| Crystal | System | Method | Remark | (-1/-2) charge transition level above the VBM of 4H-SiC [eV] | (-1/-2) level below E_C of 4H-SiC [eV] | Fermi level above the amorphous SiO2 VBM at which charge states -1 and -2 have equal formation energy [eV] | Trap depth below the conduction band of amorphous SiO2, -1/-2 transition [eV] |
|---|---|---|---|---|---|---|---|
| interstitial C near the interface of SiO2 on the polar faces of 4H-SiC | 0.7 Å into the 4H-SiC from interface 2, the C face, (000-1), of 4H-SiC against SiO2, bonded to 1 C + 3 Si at charge +2, bonded to 1 C + 1 H + 2 Si at charge -2 | DFT-HSE06 | one site in one model; one charge is only metastable; the defect moves or rebonds away from this site; its depth differs with its charge; this method missed its lab check | 3.66 | -0.52 | 6.01 | 1.46 |